Within GGA-PBEsol, BaSr₃AsSbBr₂ in Pm, #6 is found to have a shear modulus (Hill average) of 14.20 GPa, a Young's modulus (Hill average) of 36.07 GPa, a highest zone-centre vibration of the computed cell of 153.3 cm⁻¹, an energy of mixing from Sr4AsSbBr2 and Ba4AsSbBr2 in the P2/m structure of 0.117 meV/atom, a Poisson's ratio (Hill average) of 0.270 and a longitudinal speed of sound in a polycrystal of 3.171 km/s.